crystal  space group  case  theory  plasma energy in r2SCAN [eV]
hafnium carbide (Hf4C3)  C2/m  spin-orbit: if heavy  the bands' velocities (r2SCAN, with PBEsol's spin-orbit correction)  3.87